Calculated properties

amorphous InGaZnO4 cooled from the melt at 3 K/ps, O atom (bonded to 1 In and 2 Ga; 3.57 Å from the defect) at an O vacancy holding one H (charge +1; as H on metal; the missing O was bonded to 1 In and 2 Ga; nearest metals Ga at 1.5 Å, Ga at 2.0 Å, In at 2.5 Å, In at 3.2 Å and Ga at 3.6 Å) / HSE06 on r2SCAN geometries (remark: such values missed their lab check; a learned potential made the glass; includes a lasting rearrangement of the glass) / ¹⁷O quadrupole coupling constant (C_Q): 5.10 MHz